At the HSE06 level, PtRuSn2Ta2 [I-42d] shows a theoretical band gap of 1.46 eV.
At the HSE06 level, MgO5RhSr2 [Cmc2_1] shows a theoretical band gap of 1.58 eV.
At the HSE06 level, Ba3Te7U [Imm2] shows a theoretical band gap of 0.64 eV.
According to r2SCAN, GePSc2 [Cmcm] has a theoretical band gap of 0.00 eV.
According to HSE06, AgHgO4P [Fdd2] has a theoretical band gap of 1.87 eV.
At the HSE06 level, Li2MnSe4U [P2/m] shows a theoretical band gap of 1.73 eV.
According to HSE06, rutile-type IrO2 has a theoretical band gap of 0.00 eV. In the lab, it shows a band gap of 0 eV (rutile, metallic, no gap).
At the r2SCAN level, ZrRu2Zn [P4/mmm] shows a theoretical band gap of 0.00 eV.
According to r2SCAN, Ge2O7Pb2Rb2 [P-3m1] has a theoretical band gap of 3.67 eV.
According to HSE06, Ag3Br6Cl2Tc [C2/m] has a theoretical band gap of 0.00 eV.
According to HSE06, Li5NbO5 [C2/c] has a theoretical band gap of 5.54 eV.
According to r²SCAN+U, AgCuF6Pd [P4_2nm] has a theoretical band gap of 0.00 eV.
At the HSE06 level, Ba2CeThO6 [P21/c] shows a theoretical band gap of 4.09 eV.
At the GW (G0W0 from r²SCAN) level, GeNa2O4Zn [Pc] shows a theoretical band gap of 5.67 eV.
At the r²SCAN+rVV10 level, AgAu3Bi4Sr2 [P-4m2] shows a theoretical band gap of 0.00 eV.
At the HSE06 level, Tm2SiI2 [R-3m] (remark: 4f levels left out) shows a theoretical band gap of 0.40 eV.
At the HSE06 level, HSeV [P2_1/m] shows a theoretical band gap of 0.00 eV.
According to r2SCAN, GeMg23Y6 [Fm-3m] has a theoretical band gap of 0.00 eV.
According to HSE06, Ca3Cd2P4 [C2/m] has a theoretical band gap of 0.22 eV.
According to HSE06, F6SrZn2 [P-31m] has a theoretical band gap of 7.13 eV.
According to HSE06, Al2CO [I-42d] has a theoretical band gap of 2.84 eV.
According to r2SCAN, O2Si [Imma] has a theoretical band gap of 6.18 eV. In the lab, O2Si (amorphous, fused silica) shows a band gap of 9.0 eV (298 K).
According to HSE06, CeH2PtSn [P6_3/mmc] has a theoretical band gap of 0.00 eV.
At the HSE06 level, S3Ta2Te [Imm2] shows a theoretical band gap of 0.00 eV.